Simulation summary

h-boron nitride, Rh replacing B (RhB) by r2SCAN+rVV10 with HSE06 band edges (remark: less sure for a partly filled d or f shell; a charge may not be stable; an unsure finite-size correction; the host's gap may be too narrow) -> (2+/1+) defect level above the top of the valence band 0.08 eV, (2+/1+) defect level below the bottom of the conduction band 5.44 eV, (2−/3−) defect level above the top of the valence band 5.30 eV, (2−/3−) defect level below the bottom of the conduction band 0.22 eV
low quartz (silicon(IV) oxide), F–F complex (FO–FO), charge -1, spin 1/2, about C1 symmetry, nucleus: Si with 4 O at 1.58 to 1.63 Å, 3.14 Å from the atom with the most spin by DFT-HSE06 (remark: this charge is never the stable one; the isotropic part lacks core polarization) -> smallest-magnitude principal value of the ²⁹Si hyperfine tensor -26.8 MHz, middle principal silicon-29 HFC value by magnitude -27.0 MHz, ²⁹Si A-tensor eigenvalue of greatest magnitude -32.2 MHz